Simulation summary

Crystal & Symmetry & System & Method & Result \\
\hline
Co-Ni-Cu compound Co2NiCu & P21/m, monoclinic & under uniaxial strain of +1.5% in the [100] direction & DFT (PBEsol) & average volume per atom 11 Å^3/atom \\
tantalum aluminum silicide (TaAlSi) & P21/m, monoclinic & biaxially strained by +1.5% in the (010) plane & DFT (r2SCAN) & unit-cell edge length a 8.805 angstrom; unit-cell parameter b 3.591 angstrom; c-axis lattice parameter 11.86 angstrom; volumetric mass density 8.363 g cm⁻³; average nearest-neighbour interatomic distance 2.595 angstrom; shortest Al–X distance (X in the first shell) 2.597 angstrom \\